Simulation summary

Within HSE06, interstitial O near the interface of amorphous La2O3 on amorphous SiO2 (3.3 Å into the amorphous La2O3 from interface 1, bonded to 3 La + 1 O at charge 0, bonded to 4 La at charge -2) (remark: one site in one model; shallow levels aren't counted; the defect moves or rebonds away from this site) is found to have a stable defect charge at EF − EV = 0, with EV that of a-La2O3 of 0.00 e and a stable charge state with the Fermi level at the conduction band minimum of a-La2O3 of -2 e.